{"formula": "alpha-quartz GeO2", "sg": "P3121", "case": "Fe on Ge's site", "xc": "r2SCAN", "on-site magnetic moment of Fe in the 0 charge state, integrated over the PAW sphere [Bohr magnetons]": 3.27, "on-site magnetic moment of Fe in the -1 charge state, integrated over the PAW sphere [Bohr magnetons]": 4.05}
{"formula": "PtAl", "sg": "P2_13", "case": "suspended (110)-oriented film, 1.72 nm in thickness,, atomic layers: 30, termination: Al on both faces, as-cut spacing to next Al/Pt layer: 0.65 Å", "xc": "PBEsol on rescaled r²SCAN geometries", "electronic density of states at the Fermi energy, N(E_F) [states/(eV atom)]": 0.308}
{"formula": "amorphous Zn2SiO4", "case": "reaction Zn-O + H2O → Zn-OH + H-O of one molecule with one Zn-O bond, at one 1.96 Å bond picked as typical, with the attacked Zn bonded to 4 O, and the leaving O to 1 Si and 2 Zn at angles of 113° and 121° to the bond", "xc": "PBE0-D3(BJ) on r²SCAN+rVV10 geometries", "remark": "not checked against measurements; a learned potential made the glass; other bonds change too; the search is unsure in glasses with a metal", "E(pre-reaction complex) − E(empty glass) − E(free molecule) [eV]": -0.29}
{"formula": "a-Si3N4 surface bearing 4.3 NH2 groups and 4.3 NH groups per nm²", "case": "reaction N-H* + Mo(MeCp)(CO)2(NO) → N-Mo(CO)2(NO)* + MeCpH (Mo(MeCp)(CO)2(NO) = dicarbonyl(methylcyclopentadienyl)(nitrosyl)molybdenum) at a full inhibitor layer of acetylacetone (enol) (bound by Hacac + NH2* → C5H7O2* + NH3; 3.4 per nm²), less one molecule per cell,, 1.16 nm² periodic slab model", "xc": "rev-vdW-DF2//r²SCAN+rVV10", "remark": "not checked against measurements; an unconfirmed saddle; its edge-sharing tetrahedra may be unusually reactive; one patch of a glass that a learned potential made; the slab has a lower form", "energy of the transition state with respect to the separated reactants [eV]": 1.93, "activation energy from the adsorbed state [eV]": 2.66, "ΔE‡ shift of the TS level by the inhibitor (inhibited − uninhibited, best site on each) [eV]": 1.20}
{"formula": "gas-phase reaction MoOCl4 + HOSiH2OSiH2OH → Mo(OSiH2OSiH2OH)(OH)Cl4", "case": "second reactant: a molecular model of a pair of neighbouring silanols; surface modeled: silica", "xc": "transition-state theory with Eckart tunneling on r²SCAN-D4//ωB97X-D3(BJ) (ωB97X-V for some structures)", "remark": "not checked against measurements; a proton relay through the neighboring OH wasn't searched, and can be far lower", "log10 rate constant (cm3 molecule-1 s-1, 100 °C, high-P limit)": -25.0, "log10 rate constant (cm3 molecule-1 s-1, 200 °C, high-P limit)": -23.2, "log10 rate constant (cm3 molecule-1 s-1, 300 °C, high-P limit)": -21.9, "log10 rate constant (cm3 molecule-1 s-1, 400 °C, high-P limit)": -21.0}
{"formula": "O-precovered Rh(111) (9.9 O per nm²) with adsorbed RhCl2", "case": "periodic surface cell of 1.01 square nanometres", "xc": "r²SCAN+rVV10//rev-vdW-DF2", "remark": "the same calculation in rev-vdW-DF2 missed its lab check on clean surfaces; the layer rearranges into a higher form than its reference, and a lower one may exist; the search may have missed a lower arrangement of the layer; the slab's lower magnetic state isn't used", "formation energy with Rh(s), HCl(g) and H2(g) as reference states [eV]": 0.16, "ΔE_ads relative to the clean surface (positive = weaker adsorption) [eV]": 1.74}
{"formula": "clean W(110) surface", "case": "reaction Mo(PhEt)2 → C16H19Mo* + H* (by C-H scission; Mo(PhEt)2 = bis(ethylbenzene)molybdenum) at a full inhibitor layer of (dimethylamino)trimethylsilane (bound by SiMe3(NMe2) → SiC5H14N* + ½ H2; 2.0 per nm²), less one molecule per cell,, 1.48 nm² periodic slab model", "xc": "optB88-vdW//r²SCAN+rVV10", "remark": "not checked against measurements", "activation energy from the adsorbed state [eV]": 0.08}
{"formula": "the gas-phase dissociation MoOClBr → MoOCl + Br", "xc": "ωB97M-V//ωB97X-D3(BJ)", "remark": "not checked against measurements", "ΔE_diss(0 K) [eV]": 3.71}
{"formula": "Al", "sg": "Fm-3m", "case": "decohesion at a (111) layer of lead atoms substituting for aluminum, Pb at the cleaved surface after relaxation, Pb areal density 3.63 nm⁻², i.e. 1 per 4 in-plane primitive cells, uncharged cell, interlayer spacing 2.30 Å at the cut", "xc": "r2SCAN", "q_Bader(Pb) [e]": -0.12, "nearest Pb–Al separation [Å]": 3.121, "z(Pb) − z(topmost host atom) [Å]": 1.34}
{"formula": "T-phase (P4mm) PbTiO3 (001) layer between two grounded Pt (001) contacts", "case": "17 cation planes thick, ending in TiO2, fcc Pt strained to fit the film, abrupt single-domain model, with Sn in place of all the outermost cations at its top interface, polarized toward the top interface, at the interface that the polarization points toward", "xc": "r²SCAN+rVV10", "remark": "not checked against measurements", "distance along the interface normal from the film's last cations to the 1st electrode layer [Å]": 2.19, "first-layer buckling of the electrode [Å]": 0.00, "σ_Bader (electrode half next to the interface) [e/nm²]": -2.39, "average net Bader charge of the outermost O in the film [e]": -1.22, "maximum vertical offset Δz of the film's O from its outermost cations (positive toward the electrode) [Å]": -0.79}
{"formula": "gaseous Ir(MeCp)(cod)", "case": "cod: 1,5-cyclooctadiene", "xc": "PBE0-D3(BJ)", "μ [D]": 1.29, "highest occupied molecular orbital energy [eV]": -5.58, "calculated frontier orbital energy gap [eV]": 5.38, "ZPVE [kJ/mol]": 775.9, "standard absolute entropy, 298 K [J/(mol K)]": 486}
{"formula": "low-density amorphous InGaZnO4 (mass density 5.24 g/cm³) containing an H_i defect", "case": "N = 168 atoms, sample 8, E_F − E_CBM = 0, with respect to ½H2", "xc": "DD-PBE0", "remark": "a learned potential made the glass; the activation energy is too high, to judge by measurements", "ΔE_f(min) + ΔE_m(long-range) for charge state +1 [eV]": 1.14}
{"formula": "ZnO with 33.3% cation-site Mg doping in the layered-hexagonal (h-BN-type) phase, layers held planar", "case": "fully relaxed, single Zn32Mg16O48 SQS", "xc": "r2SCAN", "remark": "not checked against measurements", "total energy relative to the wurtzite structure [meV per formula unit]": 53.7}
{"formula": "Si3N4 on Si(111)", "case": "N atom (bonded to 3 Si at 1.67 to 1.74 Å; 4.0 Å into the amorphous Si3N4 from the interface) in a stack", "xc": "HSE06 ΔSCF", "remark": "atoms' shifts narrowly missed their lab check; one small model of the interface", "ΔBE(N 1s) vs. the amorphous Si3N4 interior mean [eV]": -0.43}
{"formula": "the reaction NH3* + Cl* → NH2* + HCl* on Mo(110) precovered with 8.9 Cl per nm²", "case": "1.12 nm² cell", "xc": "optB88-vdW//rev-vdW-DF2", "remark": "the same calculation in rev-vdW-DF2 missed its lab check on clean surfaces' barriers; the layer rearranges into a higher form than its reference, and a lower one may exist; the barrier may be too high, as the path starts above the reactants' lowest state", "activation barrier from reactants adsorbed at infinite separation [eV]": 1.17}
{"formula": "alpha-quartz SiO2", "case": "Ir interstitial, μ_tot(q = +1) = 2 μB, μ_tot(q = 0) = 1 μB, q = +1 in a metastable atomic configuration", "xc": "DD-r²SCAN", "remark": "such values missed their lab check", "ΔE_rel at q = +1, initial geometry q = 0 [eV]": 2.14, "dimensionless Huang–Rhys coupling constant S for the defect relaxing in charge state +1 from its charge 0 geometry": 89, "effective phonon energy at charge +1, +1/0 configuration coordinate [meV]": 21, "ΔE_rel at q = 0, initial geometry q = +1 [eV]": 1.93, "dimensionless Huang–Rhys coupling constant S for the defect relaxing in charge state 0 from its charge +1 geometry": 74, "effective phonon energy at charge 0, +1/0 configuration coordinate [meV]": 22}
{"formula": "ligand substitution reaction [Ga(H2O)6]³⁺ + CH4N2S → [Ga(CH4N2S)(H2O)5]³⁺ + H2O in water", "case": "ligand, in any protonation state: thiourea", "xc": "ωB97M-V/C-PCM//B3LYP-D4 with no outer waters", "remark": "the same calculation in ωB97M-V/SMD missed its lab check", "common logarithm of the equilibrium binding constant at 25 °C": 0.8}
{"formula": "V_O in amorphous In-Ga-O (In:Ga = 3:1 at. ratio)", "case": "N = 180 atoms, sample 6, E_F − E_CBM = 0, with respect to ½O2", "xc": "HSE06 (relaxed in HSE06)", "remark": "a learned potential made the glass; not checked against measurements; corrected for the glass's own relaxation", "ΔE_f(min) + ΔE_m(long-range) for charge state +2 [eV]": 2.79}
{"formula": "MgO(111) (fluorinated, initial bridging F: 13.1 nm⁻², O replaced: 4.4 nm⁻², 2 F added per O removed)", "case": "reaction O(surface) + 2 HF(g) → 2 F(surface) + H2O(g), in-plane supercell area: 0.92 nm2", "xc": "rev-vdW-DF2//r²SCAN+rVV10", "remark": "not checked against measurements; a rebuilt layer, which a real surface needn't reach", "average ΔE of reaction over the coverage range from zero to the present coverage [eV]": -1.55, "average reaction energy from 3.3 per nm² to this coverage [eV]": -2.17}
{"formula": "the gas-phase reaction SbH2(SiMe3) → SbH2 + SiMe3", "xc": "a collision-limit estimate on ωB97M-V//PBE0-D3(BJ)", "remark": "not checked against measurements", "upper-bound log10 k(p→∞) at 200 °C, with k in s⁻¹": -10.5, "upper-bound log10 k(p→∞) at 300 °C, with k in s⁻¹": -5.6, "upper-bound log10 k(p→∞) at 400 °C, with k in s⁻¹": -2.1}
{"formula": "gaseous As(NMe2)", "case": "name: (dimethylamido)arsenic", "xc": "ωB97M-V//ωB97X-D3(BJ)", "remark": "a ground state's spin is unsure", "cation energy change on optimisation from the neutral molecule's geometry [eV]": -0.26, "change in anion energy upon geometry optimization from the neutral structure [eV]": -0.07}
{"formula": "AlH2(N(CH3)2) adsorbed on Al/Ni-terminated NiAl(110)", "xc": "rev-vdW-DF2", "nearest-neighbour Al_ads–Ni_surf distance [Å]": 2.46, "minimum Al-Al bond length between adsorbate and surface [Å]": 2.75, "nearest-neighbour N_ads–Al_surf distance [Å]": 2.04, "nearest-neighbour H_ads–Ni_surf distance [Å]": 1.56, "r(Al–N) within the adsorbate [Å]": 1.95, "r(C–N) within the adsorbate [Å]": 1.48}
{"formula": "2H-AlN", "case": "complex formed by C replacing N and the H interstitial, charge -1, spin 1/2, about Cs symmetry, nucleus: Al with 3 N at 1.90 to 1.91 Å and 1 C at 1.91 Å, 2.31 Å from the atom with the most spin, mean of 2 alike", "xc": "DD-PBE0 on HSE06 geometries", "remark": "this charge is never the stable one", "quadrupole coupling constant C_Q(²⁷Al) [MHz]": -8.06, "Voronoi atomic spin population ρ [electrons]": 0.009}
{"formula": "amorphous Ga-Zn oxide (Ga:Zn = 1:1)", "case": "Zn atom (neighbours O at 1.98, 2.01, 2.08 and 2.14 Å; nearest metal Ga at 2.91 Å; 2.14 Å from the defect) at an O vacancy (charge +1; the missing O was bonded to 2 Ga and 1 Zn; nearest metals Ga at 1.8 Å, Zn at 2.1 Å, Ga at 2.6 Å, Zn at 3.2 Å and Ga at 3.5 Å)", "xc": "LAK on r²SCAN geometries", "remark": "a learned potential made the glass; this form is never the stable one in HSE06", "integrated s spin density within the atom's PAW sphere [electrons]": 0.010, "p component of the local spin magnetization in the PAW sphere [electrons]": 0.012, "d spin density integrated over the atom's PAW sphere [electrons]": 0.012}